Formula & Symmetry & System & Theory & Calculated band gap [eV] \\
\hline
In4Al3P6Sb & Cm & +4.5% shear strain between [001] and [010] & GW (G₀W₀@PBEsol) & 1.61 \\
triclinic NiO2F2 & P-1, No. 2 & +2.4% strain applied along the [010] axis & rVV10 & 0.68 \\